Computed values

[SevenNet-0+D3(BJ) (machine-learned potential)] Cs3Rb2AuSb2 (space group R-3m, #166) (remark: without LO-TO splitting): highest zone-center phonon frequency = 161 cm⁻¹
[SevenNet-0 (machine-learned potential)] YRhCuZn (space group F-43m, #216): shear modulus (Hill average) = 9.91 GPa, Young's modulus (Hill average) = 28.78 GPa, elastic constant C11 = 108.0 GPa, elastic constant C12 = 95.35 GPa, elastic constant C44 = 13.36 GPa, Poisson's ratio (Hill average) = 0.452
[SCAN0] CaZnOS (space group P63mc, #186), +0.75% uniaxial strain along [11-20]: calculated smallest direct gap = 5.033 eV [expt.: unstrained CaZnOS (hexagonal, P63mc): band gap 3.7 eV]
[PET-MAD-S 1.6 (machine-learned potential)] Ta4W2Ru3 (space group P-3m1, #164): bulk modulus = 208 GPa
[PBEsol+DMFT] TaVSi2P2 (space group P4mm, #99), on the lattice of TaVSi2As2: largest lasting moment of a d shell in the paramagnet = 0.127 μB, largest instantaneous moment of a d shell = 1.808 μB, mass enhancement of the quasiparticles = 1.116
[DFT-PBEsol] InGa (space group P4/mmm, #123): density of states within about 0.2 eV of the Fermi level = 0.405 states/eV per atom, shear modulus (Hill average) = 7.50 GPa, Young's modulus (Hill average) = 21.45 GPa, elastic constant C11 = 59.50 GPa, elastic constant C12 = 47.17 GPa, elastic constant C13 = 45.65 GPa
[DFT (LDA)] Al4Se3O2 (space group C2/m, #12): formation energy = -1.41 eV per atom
[PET-OMAD-S (machine-learned potential)] ScInN2 (space group Pmn21): shear modulus (Hill average) = 44.71 GPa, Young's modulus (Hill average) = 120.9 GPa, Poisson's ratio (Hill average) = 0.352, longitudinal speed of sound in a polycrystal = 6.101 km/s, transverse speed of sound in a polycrystal = 2.914 km/s, elastic Debye temperature = 397.4 K
[DFT-r2SCAN] BaAgIBr2 (space group C2/m, #12): formation energy = -1.67 eV per atom
[MACE-MPA-0 (machine-learned potential)] CaPdRuSi2 (space group I-4m2, #119): bulk modulus = 108 GPa
[PBEsol0] ZrO2 (space group P42/nmc), +3% shear strain between [100] and [001]: calculated band gap = 6.41 eV [expt.: unstrained ZrO2 (tetragonal, P42/nmc): band gap 5.8 eV]
[DFT-r2SCAN] Be3Zn2SeTe4 (space group R3m, #160): formation energy = -0.55 eV per atom